First-principles data

Sc$_3$AsTe$_3$ (P2$_1$/m)
functional: HSE06 with spin-orbit coupling
decrease in the HSE06 bandgap on including SOC: 0.00 eV